Calculated properties

We ran HSE06 on r2SCAN geometries on an O atom (of a hydroxyl; neighbours Ga at 1.87 Å (which has 4 O), In at 2.20 Å (5 O); H at 0.975 Å; 0.97 Å from the defect) at interstitial H (charge +1; as a hydroxyl; nearest metals Ga at 2.4 Å, In at 2.6 Å, Ga at 2.7 Å, Zn at 2.9 Å and Ga at 3.2 Å) in amorphous phase of In-Ga-Zn-O with 1:3:2 cation stoichiometry (remark: such values missed their lab check; a learned potential made the glass) and found that its ¹⁷O NMR quadrupolar coupling parameter C_Q is -6.28 MHz and its asymmetry parameter η of the electric field gradient tensor is 0.82.
We ran HSE06 on r2SCAN geometries on an O atom (bonded to 1 In and 3 Zn; 2.89 Å from the defect) at an O vacancy (charge +2; the missing O was bonded to 4 Zn; nearest metals Zn at 1.9 Å, Zn at 2.2 Å, Zn at 2.5 Å, Zn at 2.5 Å and Zn at 3.3 Å) in In-Zn-O in the amorphous phase (In:Zn at. ratio 1:5) (remark: such values missed their lab check; a learned potential made the glass; the sign means little, as η is near 1) and found that its ¹⁷O NMR quadrupolar coupling parameter C_Q is 2.81 MHz.
We ran LAK on r2SCAN geometries on an O atom (bonded to 2 In and 2 Ga at 1.92 to 2.34 Å) in amorphous In-Ga oxide (In:Ga = 1:2) (defect-free, quenched sample 5) (remark: such values missed their lab check; a learned potential made the glass) and found that its ¹⁷O NMR quadrupolar coupling parameter C_Q is 4.38 MHz.
We ran HSE06 on r2SCAN geometries on an O atom (bonded to 1 Ga and 3 Zn; 2.68 Å from the defect) at an O vacancy holding two H (charge 0; as two H on metals; the missing O was bonded to 2 Ga and 1 Zn; nearest metals Ga at 1.8 Å, Zn at 2.0 Å, Ga at 2.8 Å, Zn at 3.2 Å and Zn at 3.3 Å) in Ga-Zn-O in the amorphous phase (Ga:Zn at. ratio 1:5) (remark: such values missed their lab check; a learned potential made the glass; includes a lasting rearrangement of the glass) and found that its ¹⁷O NMR quadrupolar coupling parameter C_Q is 3.50 MHz.
We ran HSE06 on r2SCAN geometries on an O atom (neighbours In at 2.12 Å (which has 5 O), In at 2.16 Å (5 O), In at 2.20 Å (6 O), In at 2.24 Å (5 O); 2.73 Å from the defect) at an O vacancy holding one H (charge -1; as H on metal; the missing O was bonded to 4 In; nearest metals In at 2.1 Å, In at 2.1 Å, In at 2.5 Å, In at 2.6 Å and In at 2.8 Å) in amorphous phase of In-Ga-Zn-O with 3:1:1 cation stoichiometry (remark: such values missed their lab check; a learned potential made the glass; it may ionize in a larger cell; metals trap two of the electrons, and in HSE06 such forms are almost never as stable as charge +1) and found that its ¹⁷O NMR quadrupolar coupling parameter C_Q is -3.12 MHz and its asymmetry parameter η of the electric field gradient tensor is 0.45.
When an O atom (bonded to 2 In and 1 Zn; 2.27 Å from the defect) at interstitial H (charge -1; as a hydroxyl; nearest metals Zn at 2.6 Å, In at 2.6 Å, In at 2.7 Å, In at 2.8 Å and In at 2.8 Å) in In-Zn-O in the amorphous phase (In:Zn at. ratio 5:1) is calculated with LAK on r2SCAN geometries (remark: such values missed their lab check; a learned potential made the glass; it may ionize in a larger cell; metals trap two of the electrons, and in HSE06 such forms are almost never as stable as charge +1; includes a lasting rearrangement of the glass), the ¹⁷O NMR quadrupolar coupling parameter C_Q is 2.21 MHz.
We ran DFT (r2SCAN) on an O atom (bonded to 3 Ga; to 1 In and 3 Ga without the defect; 2.74 Å from the defect) at an O vacancy (charge +2; the missing O was bonded to 3 Ga; nearest metals Ga at 2.1 Å, Ga at 2.4 Å, Ga at 3.0 Å, Ga at 3.1 Å and Ga at 3.6 Å) in In-Ga-O in the amorphous phase (In:Ga at. ratio 1:5) (remark: such values missed their lab check; a learned potential made the glass; includes a lasting rearrangement of the glass) and found that its ¹⁷O NMR quadrupolar coupling parameter C_Q is 5.37 MHz and its asymmetry parameter η of the electric field gradient tensor is 0.41.
We ran LAK on r2SCAN geometries on an O atom (bonded to 2 Ga and 1 Zn; 2.86 Å from the defect) at an O vacancy (charge +2; the missing O was bonded to 2 Ga and 2 Zn; nearest metals Ga at 2.0 Å, Zn at 2.4 Å, Ga at 2.8 Å, Zn at 2.9 Å and Zn at 3.3 Å) in amorphous phase of In-Ga-Zn-O with 1:4:1 cation stoichiometry (remark: such values missed their lab check; a learned potential made the glass) and found that its ¹⁷O NMR quadrupolar coupling parameter C_Q is 5.66 MHz.
When an O atom (bonded to 2 Ga and 1 Zn; 2.88 Å from the defect) at an O vacancy holding one H (charge +1; as H on metal; the missing O was bonded to 1 Ga and 3 Zn; nearest metals Ga at 1.9 Å, Zn at 2.1 Å, Zn at 2.7 Å, Ga at 2.8 Å and Zn at 3.1 Å) in Ga-Zn-O in the amorphous phase (Ga:Zn at. ratio 1:1) is calculated with LAK on r2SCAN geometries (remark: such values missed their lab check; a learned potential made the glass), the ¹⁷O NMR quadrupolar coupling parameter C_Q is 5.40 MHz.
When an O atom (bonded to 2 In and 1 Ga; 2.65 Å from the defect) at an O vacancy holding one H (charge +1; as H on metal; the missing O was bonded to 3 In and 1 Ga; nearest metals Ga at 2.0 Å, In at 2.1 Å, In at 2.2 Å, In at 2.4 Å and In at 3.6 Å) in In-Ga-O in the amorphous phase (In:Ga at. ratio 3:1) is calculated with HSE06 on r2SCAN geometries (remark: such values missed their lab check; a learned potential made the glass), the ¹⁷O NMR quadrupolar coupling parameter C_Q is 5.46 MHz.
We ran LAK on r2SCAN geometries on an O atom (bonded to 3 In and 1 Ga at 1.91 to 2.44 Å) in amorphous phase of In-Ga-Zn-O with 2:3:1 cation stoichiometry (undefected host, quenched structure no. 8) (remark: such values missed their lab check; a learned potential made the glass) and found that its ¹⁷O NMR quadrupolar coupling parameter C_Q is 2.96 MHz.
We ran DFT (r2SCAN) on an O atom (bonded to 1 In and 3 Zn; 3.09 Å from the defect) at an O vacancy holding one H (charge -1; as H on metal; the missing O was bonded to 4 Zn; nearest metals Zn at 1.6 Å, Zn at 1.6 Å, Zn at 1.8 Å, Zn at 2.1 Å and Zn at 3.3 Å) in In-Zn-O in the amorphous phase (In:Zn at. ratio 1:2) (remark: such values missed their lab check; a learned potential made the glass; it may ionize in a larger cell; metals trap two of the electrons, and in HSE06 such forms are almost never as stable as charge +1) and found that its ¹⁷O NMR quadrupolar coupling parameter C_Q is 3.59 MHz and its asymmetry parameter η of the electric field gradient tensor is 0.55.
When an O atom (bonded to 3 Ga; 2.47 Å from the defect) at interstitial H (charge -1; as a hydroxyl; nearest metals Ga at 2.4 Å, Ga at 2.4 Å, Ga at 2.6 Å, Ga at 2.6 Å and Ga at 2.6 Å) in Ga<sub>2</sub>O<sub>3</sub> with an amorphous structure is calculated with HSE06 on r2SCAN geometries (remark: such values missed their lab check; a learned potential made the glass; metals trap two of the electrons; includes a lasting rearrangement of the glass), the ¹⁷O NMR quadrupolar coupling parameter C_Q is 6.57 MHz.
We ran DFT (r2SCAN) on an O atom (bonded to 3 Ga; 3.74 Å from the defect) at interstitial H (charge -1; as H on metal; nearest metals Ga at 1.7 Å, Zn at 1.7 Å, Ga at 3.0 Å, Ga at 3.1 Å and Ga at 3.2 Å) in Ga-Zn-O in the amorphous phase (Ga:Zn at. ratio 5:1) (remark: such values missed their lab check; a learned potential made the glass; usually not the lowest form at this charge; includes a lasting rearrangement of the glass) and found that its ¹⁷O NMR quadrupolar coupling parameter C_Q is 5.13 MHz and its asymmetry parameter η of the electric field gradient tensor is 0.44.
When an O atom (bonded to 3 In; 3.15 Å from the defect) at an O vacancy (charge +2; the missing O was bonded to 3 In; nearest metals In at 2.0 Å, In at 2.5 Å, In at 3.4 Å, In at 3.5 Å and In at 3.7 Å) in In-Zn-O in the amorphous phase (In:Zn at. ratio 2:1) is calculated with LAK on r2SCAN geometries (remark: such values missed their lab check; a learned potential made the glass), the ¹⁷O NMR quadrupolar coupling parameter C_Q is 4.81 MHz.
We ran r2SCAN with semicore states on an O atom (bonded to 1 In, 1 Ga and 2 Zn at 1.83 to 2.36 Å) in amorphous phase of In-Ga-Zn-O with 1:3:6 cation stoichiometry (undefected host, quenched structure no. 7) (remark: such values missed their lab check; a learned potential made the glass) and found that its ¹⁷O NMR quadrupolar coupling parameter C_Q is -3.52 MHz.